DFT results

Formula & Space group & System & Theory & Remark & E_surf [J m⁻²] \\
\hline
tetragonal Cs2TlVSe4(100) surface & #121 & 8.4 Å thick layer & MACE-MPA-0 (machine-learned potential) & - & 0.2 \\
Zr2FeSi2 & P4/mbm & (100) surface, 6.1 Å film & LDA & doubtful: it includes the strain energy of another functional's geometry & 2.4 \\